| Formula | Space group | Case | Method | Remark | Griffith fracture toughness K_Ic [MPa m^0.5] |
|---|---|---|---|---|---|
| SrO (strontia) | Fm3̄m | cleavage on the (211) plane | r²SCAN | this method missed its lab check; may depend on the slab's thickness; leaves out plastic flow and lattice trapping | 0.64 |